Simulation summary

Within ωB97M-V//r2SCAN+rVV10, the etch step (*O)3Si(OH) + HF(g) + H2O(g) → (*O)3SiF + H2O(g) + H2O(g) (HF replacing OH, with H2O as the proton's relay) on SiO2(101) (α-cristobalite) with a surface hydroxyl density of 4.9 nm⁻² in the form of single silanols (periodic surface cell, 1.63 nm² in area) (remark: r2SCAN+rVV10 missed its lab check on barriers; a lower path may exist) is found to have a ΔE‡ relative to the adsorbed state of 1.05 eV, an apparent activation barrier relative to the separated reactants of -0.20 eV, a barrier for the reverse step, starting from the adsorbed products of 1.18 eV and a maximum energy climb along the path through desorption, from any state to a later one of 1.16 eV.
Within RPBE//r2SCAN+rVV10, the etch step (*N)2(*NH)SiCl + H2O(g) → (*N)2(*NH)Si(OH) + HCl(g) (H2O replacing Cl) on β-Si3N4(0001) surface with 6.0 NH2 groups and 6.0 NH groups per nm² (simulation box with 1.50 nm² in-plane area) (remark: r2SCAN+rVV10 missed its lab check on barriers; the saddle may be that of another motion) is found to have an intrinsic activation barrier (referenced to the adsorbed reactants) of 1.45 eV, a transition state energy ETS referenced to the free reactants of 1.32 eV and a ΔE‡_rev (adsorbed products → TS) of 1.13 eV.
Within r2SCAN+rVV10, the etch step Cl2(g) → Cl (on a further Si and its neighbour Si) + Cl (on the site's own Si), with the surface's Si-Si parted (the first reaction of Cl2 near the Si-Si chain bond of (*Si)(*SiF)2SiF) on Si(110), with one F on each top Si atom (1.25 nm² cell) (remark: this method missed its lab check on barriers; a higher saddle may lie on the way; another bond may react more easily) is found to have an intrinsic activation barrier (referenced to the adsorbed reactants) of 0.68 eV, a transition state energy ETS referenced to the free reactants of 0.41 eV, a reverse barrier of 1.58 eV and an overall energy barrier (largest rise from any state to a later one) of 0.68 eV.
The reaction GaCl3(g) + H* → GaCl2* + HCl(g) (exchange with a surface group; the two bonds swap partners) at a surface Ge atom on hydrogen-passivated germanium (110) surface (slab model with a 1.36 nm² lateral cell) was studied in rev-vdW-DF2//r2SCAN+rVV10 (remark: not checked against measurements), where its transition-state energy relative to the adsorbed state equals 1.30 eV, its relative energy of the transition state (zero = separated reactants) equals 0.65 eV, its ΔE‡_rev (adsorbed products) equals 0.88 eV and its overall barrier height, largest energy difference between any state and a later, higher one, counting desorption equals 1.30 eV.